DFT results

r2SCAN predicts that the point defect H_O in ruthenia (space group Pa-3) (1 in every 16 substituted) (remark: doubtful: the average over energy may be far from the value at the Fermi level itself, and can even change the other way) has a density of states within about 0.4 eV of the Fermi energy of 0.494 states/eV per atom.
LDA predicts that SnMoSSe3 (space group Cm) has a density of states within about 0.4 eV of the Fermi energy of 0.432 states/eV per atom.
PW91 gives Sn5CuO6 (space group P4mm) (remark: doubtful) a density of states within about 0.4 eV of the Fermi energy of 0.139 states/eV per atom.
vdW-DF-C09 predicts that the point defect Sr_Ba in TaZrBa2O6 (space group Cmmm) (1 in every 6 substituted) has a density of states within about 0.4 eV of the Fermi energy of 0.188 states/eV per atom.
r2SCAN gives the point defect V_Fe× in filled skutterudite Fe4LaP12 (periodic cell with 34 atoms) (remark: doubtful: the average over energy may be far from the value at the Fermi level itself, and can even change the other way) a density of states within about 0.4 eV of the Fermi energy of 0.209 states/eV per atom.
r2SCAN+rVV10 gives VInP2I2 (space group P-6m2) a density of states within about 0.4 eV of the Fermi energy of 0.435 states/eV per atom.
vdW-DF2 gives the point defect V_Hf× in NbHfN2 (space group P-3m1) (periodic cell with 32 atoms) a density of states within about 0.4 eV of the Fermi energy of 0.299 states/eV per atom.
LAK predicts that Pb substituting for Sn (next to 4 Au and 2 Cu) in AuCuSnBi (space group Pmm2) (25% Pb) has a density of states within about 0.4 eV of the Fermi energy of 0.403 states/eV per atom.
PBE gives Al5Pt2Ni2Ir (space group Cm) a density of states within about 0.4 eV of the Fermi energy of 0.382 states/eV per atom.
LDA gives ordered Zr0.5Ti0.5N (space group R-3m) a density of states within about 0.4 eV of the Fermi energy of 0.372 states/eV per atom.
PBE gives a neutral In-on-Ta antisite in Ta6InSn (space group Pm-3) (32-atom cell) a density of states within about 0.4 eV of the Fermi energy of 0.886 states/eV per atom.
PBEsol predicts that the point defect In_Mo (site 2 of 2) in delta-molybdenum mononitride (space group P6_3mc) (1 in every 16 substituted) has a density of states within about 0.4 eV of the Fermi energy of 0.449 states/eV per atom.
PBE gives SnHfS4 (space group C2/m) a density of states within about 0.4 eV of the Fermi energy of 0.109 states/eV per atom.
PBE gives PdPtGeSi (space group Pmn2_1) a density of states within about 0.4 eV of the Fermi energy of 0.277 states/eV per atom.
PBE predicts that PdAgLiH2 (space group Cmcm) (remark: doubtful: it relaxed to a cell whose proportions differ from the given one's by over 8%) has a density of states within about 0.4 eV of the Fermi energy of 0.121 states/eV per atom, a Γ-point frequency of the computational cell's topmost phonon branch of 1630 1/cm and an E_mix (ref. Li2PdH2 and Ag2PdH2, both I4/mmm) of -13.20 meV atom⁻¹.
PBE+D3(BJ) gives the point defect P_S (next to 3 Mo) in MoTaS2Te2 (space group P3m1) (1 in every 8 substituted) (remark: doubtful: the cells may differ in a second way, such as a distortion that only some of them made, so their differences needn't come from the stated change) a density of states within about 0.4 eV of the Fermi energy of 0.477 states/eV per atom.
r2SCAN gives the point defect V_O× (3-fold site) in Bi13O20 (space group I23) (periodic cell with 33 atoms) (remark: doubtful: the average over energy may be far from the value at the Fermi level itself, and can even change the other way) a density of states within about 0.4 eV of the Fermi energy of 0.084 states/eV per atom.
PBEsol gives the point defect V_Fe× in B2 FeCo (space group Pm-3m) (periodic cell with 32 atoms) (remark: doubtful) a density of states within about 0.4 eV of the Fermi energy of 0.651 states/eV per atom and a spin polarization around the Fermi energy of -46.24 %.
PBE predicts that the point defect V_Nb× in NbZrHfN3 (space group Imm2) (periodic cell with 30 atoms) has a density of states within about 0.4 eV of the Fermi energy of 0.293 states/eV per atom.
LDA gives substitutional vanadium on the Ti site (next to 6 N) in Nb2Ti2CN3 (space group Pmmm) (1 in every 8 substituted) a density of states within about 0.4 eV of the Fermi energy of 0.444 states/eV per atom, a spin polarization around the Fermi energy of 4.64 %, a total spin moment m_s of the cell of 0.961 μB and a maximum local spin moment of 0.770 μB.
PW91 predicts that the point defect P_Se (next to 3 Cu and 1 Zn) in ZnCuSe2 (space group R3m) (P doping level: 25%) has a density of states within about 0.4 eV of the Fermi energy of 0.531 states/eV per atom.
PBE gives ScNbSi4 (space group I4/mmm) a density of states within about 0.4 eV of the Fermi energy of 0.526 states/eV per atom.
PBEsol gives the point defect V_Ge× in Al2CaCGe (space group P3m1) (periodic cell with 30 atoms) a density of states within about 0.4 eV of the Fermi energy of 0.265 states/eV per atom.
LDA gives the point defect V_Nb× in ordered Ta0.5Nb0.5Al3 (space group P4/mmm) (periodic cell with 32 atoms) a density of states within about 0.4 eV of the Fermi energy of 0.256 states/eV per atom.
rSCAN gives PbGeSi (space group Cm) a density of states within about 0.4 eV of the Fermi energy of 0.089 states/eV per atom.
LDA predicts that the point defect V_Hf× in ZrHfCN (space group P3m1) (periodic cell with 36 atoms) has a density of states within about 0.4 eV of the Fermi energy of 0.321 states/eV per atom.
r2SCAN gives W3GeSi5 (space group Fmm2) a density of states within about 0.4 eV of the Fermi energy of 0.115 states/eV per atom.
r2SCAN predicts that the point defect Al_B× in AlBAsSb (space group R3m) (periodic cell with 28 atoms) has a density of states within about 0.4 eV of the Fermi energy of 0.124 states/eV per atom.
PBE gives Ru3PrC2 (space group P6/mmm) a density of states within about 0.4 eV of the Fermi energy of 1.053 states/eV per atom, a spin polarization around the Fermi energy of 71.10 % and a maximum local spin moment of 1.845 μB.
r2SCAN predicts that the point defect V_Te× in TlLi3Te3 (space group Pm-3m) (periodic cell with 28 atoms) (remark: doubtful) has a density of states within about 0.4 eV of the Fermi energy of 0.168 states/eV per atom.
PBEsol predicts that ordered HfGa0.5Al0.5 (space group Cmmm) has a density of states within about 0.4 eV of the Fermi energy of 0.699 states/eV per atom.
RPBE predicts that PbGe3 (space group P-4m2) has a density of states within about 0.4 eV of the Fermi energy of 0.117 states/eV per atom.